DFT results

Calculations on a neutral Mn vacancy in Co₃MnSe₄ [P4̄3m, #215] (32-atom cell) with DFT (r2SCAN) yield a mean outward shift of the defect site's first shell of neighbours of -0.086 Å and a largest shift of a host atom of 0.101 Å. With DFT (r2SCAN), we obtain for a neutral Pd vacancy in La₂PdZn [P2₁/m, #11] (32-atom cell) a mean outward shift of the defect site's first shell of neighbours of 0.024 Å and a largest shift of a host atom of 0.130 Å. With DFT (r2SCAN), we obtain for a neutral Ge vacancy (site 4 of 5) in ordered Ge₁.₂₅Si₁.₇₅C [P1, #1] (32-atom cell) (remark: doubtful: a label or description may not fit the structure that was computed) a mean outward shift of the defect site's first shell of neighbours of -0.595 Å. Calculations on a neutral Si vacancy (site 7 of 8) in C₂GeSi₄ [Cm, #8] (42-atom cell) with DFT (r2SCAN) yield a mean outward shift of the defect site's first shell of neighbours of 0.472 Å and a largest shift of a host atom of 1.520 Å.